Computed values

## Y2Sc3S4 [No. 164]
DFT-r2SCAN results
C11: 158 GPa
C12: 40.2 GPa
C13: 69.6 GPa
C33: 145 GPa
C44: 58.8 GPa
C14: 26.0 GPa

## Sr2Au2Zn3 [No. 12]
DFT-r2SCAN results
C44: 36.0 GPa
C55: 21.8 GPa
C66: 21.5 GPa
C15: -1.5 GPa
C25: 0.8 GPa
C35: 9.2 GPa

## C2H2K2N8O5 [Pnna]
r2SCAN+rVV10 results
energy separation between the two highest valence bands: 0.00 eV

## SrZnIn3 [No. 63]
DFT-r2SCAN results
unscreened Drude ħω_p: 4.89 eV
unscreened plasma energy (minimum over polarisation directions): 3.10 eV
lowest plasmon energy ħω_pl: 11.07 eV
plasmonic FOM (−Re ε/Im ε) at 633 nm: 0.11
total solar absorptance of an opaque surface: 38 %
visible light transmittance of a 10 nm film: 18 %

## Ca2Ir4AlSi3 [No. 115]
DFT-r2SCAN results
calculated band-gap energy (incl. SOC): 0.00 eV

## Cs2ThBr4Cl2 [No. 12]
r2SCAN+rVV10 results
effective hole mass parallel to b: 1.5 mₑ
valence-band hole effective mass at an angle of 6° to c: 3.8 mₑ
m_h at 6° to the (100) plane normal: 17 mₑ

## V5Ga4 [No. 139]
DFT-r2SCAN results
volume: 14.1 Å^3/atom

## Rb3AlO3 [No. 12]
DFT-HSE06 results
calculated minimum vertical gap between the valence and conduction bands: 4.29 eV
calculated band-gap energy (incl. SOC): 4.29 eV